Simulation summary

HfPdZn [Cmcm, orthorhombic]
functional: r2SCAN
nearest-neighbour spacing d(Zn–Zn): 2.61 Å
nearest-neighbour bond length d(Pd–Zn): 2.71 Å
nearest-neighbour bond length d(Hf–Pd): 2.74 Å

Li₂PbMgO₄ [I-4m2, tetragonal]
functional: r2SCAN
me* (DOS): 0.53 m_0
Nc at 300 K: 9.6e+18 cm^-3
effective mass of holes: 2.2 m_0
valence-band density-of-states effective mass: 4.6 m_0
effective density of states in the valence band at 300 K: 2.4e+20 cm^-3
E(VB) − E(VB−1): 0.01 eV